* 6H-Ba3DyRu2O9: r2SCAN meta-GGA B0 132 GPa
* BiScS3 (space group No. 70): r²SCAN+rVV10 B0 41 GPa
* TiNbTe4 (space group No. 12): r²SCAN+D4 B0 30 GPa
* monoclinic InGaO3 (space group No. 12): GGA-PBEsol B0 143 GPa
* CsSi25As3 (space group No. 156): r2SCAN meta-GGA B0 79 GPa
* Cs2TlInF6 (space group Fm-3m): r2SCAN meta-GGA B0 38 GPa
* Li4MgO3 (space group No. 166): r2SCAN meta-GGA B0 106 GPa
* Na2MgSnSe4 (space group No. 121): GGA-PBEsol B0 28 GPa
* Ca4PBr5 (space group C2/m): r²SCAN+rVV10 B0 26 GPa
* MgInAsTe (space group No. 156): r²SCAN+rVV10 B0 48 GPa
* SrSn3(PO4)4 (space group No. 4): GGA-PBEsol B0 55 GPa
* SrPbO3 (space group No. 148): r2SCAN meta-GGA B0 105 GPa
* Sc2Ta3C5 (space group No. 12): r2SCAN meta-GGA B0 266 GPa
* CaSn2O4 (space group No. 74): r2SCAN meta-GGA B0 77 GPa
* CaFeO4 (space group No. 88): r²SCAN+U B0 88 GPa
* Li29Zn2O(CN2)15(NH2) (space group No. 8): r2SCAN meta-GGA B0 50 GPa
* Nb2AuC (space group No. 164): r2SCAN meta-GGA B0 198 GPa
* Ca14Ti13H2O39 (space group No. 6): r²SCAN+U B0 154 GPa
* Rh4Zr3Te4 (space group No. 215): r²SCAN+rVV10 B0 118 GPa
* Ta2CoAu (space group No. 129): r2SCAN meta-GGA B0 196 GPa
* CsPt50 (space group No. 87): GGA-PBEsol B0 266 GPa
* Y5Rh2Te2 (space group No. 64): r²SCAN+rVV10 B0 70 GPa
* Zn24Be3S26 (space group No. 8): r2SCAN meta-GGA B0 69 GPa
* CsNb3Sn5 (space group P6/mmm): r2SCAN meta-GGA B0 28 GPa
* ScZr3C3 (space group No. 12): r²SCAN+rVV10 B0 149 GPa
* Ni2Pd4GaSi5 (space group No. 26): r2SCAN meta-GGA B0 165 GPa
* TlIn3(BO3)4 (space group No. 167): r²SCAN+rVV10 B0 171 GPa
* MgCuAs (space group No. 129): r2SCAN meta-GGA B0 87 GPa
* TaMo2B2 (space group No. 127): DFT-LDA B0 316 GPa
* Zn4GaSbSe8 (space group No. 81): r²SCAN+rVV10 B0 44 GPa
* MgCd4O5 (space group I4/m): r2SCAN meta-GGA B0 149 GPa
* B33 HfNi (space group Cmcm): r2SCAN meta-GGA B0 162 GPa